Computed values

compound, case, functional, remark, "energy of the highest filled state with respect to the polar Pca2_1 film's, with the anions as the alignment reference [eV]", "CBO with respect to the polar Pca21 film, aligned at the anions [eV]"
polar orthorhombic (Pca21) ZrO2 with La on 6.25% of the cation sites and Ta on 6.25% of the cation sites, "0% biaxial strain relative to the polar phase's (001) plane, lowest-energy orientation for this phase, one Zr28La2Ta2O64 SQS cell", HSE06 on r2SCAN+rVV10 geometries, not checked against measurements, 0.00, 0.00